Simulation summary

At the HSE06 level, the (010) surface of TaNb2W2Mo (space group Amm2) (9.0 Å film) shows a density of electronic states g(E) within roughly 0.2 eV on either side of the Fermi level of 0.687 states/eV per atom.